Crystal  Symmetry  System  Theory  Remark  Calculated E_g^dir [eV]  experiment
Cs2Te3  Immm  -  HSEsol  -  1.228  -
Sr2HfPbO6  P21/c  (010) surface, 5.9 Å film  HISS  -  4.249  -
In2GaPSb2  I-4m2  (100)-oriented surface, slab thickness = 10.9 Å  DFT (PBEsol)  -  0.431  -
GeSiN2O  Cc  -  HSE06 hybrid DFT  -  5.594  -
Ti3Pt3Ge2Si  Imm2  (100)-oriented surface, slab thickness = 4.2 Å  HSE06 hybrid DFT  -  0.538  -
OI-HfO2  -  (010)-oriented surface, slab thickness = 10.0 Å  HSE06 hybrid DFT  -  5.450  bulk HfO2 (phase not stated): smallest direct gap = 5.9 eV
Sb2AsS2  C2/m  ultrathin sheet, 2-layer stack  r²SCAN+D3(BJ)+SOC  -  1.044  -
Cs2NiPo2  Immm  -  r2SCAN meta-GGA  -  0.814  -
PtSSe  C2/m  ultrathin sheet, 3-layer stack  r2SCAN meta-GGA  -  1.119  -
CaCuBi  F-43m  (110)-oriented surface, slab thickness = 4.7 Å  DFT (PBEsol)  doubtful: the gap is so narrow that the bands may be crossed or inverted  0.089  -
In3P2As  Cc  -  HSE06 hybrid DFT  -  1.061  -
vacancy-ordered double perovskite Cs2HfBr6  Fm-3m  (111) surface, 12.4 Å film  HSE12s  -  4.686  -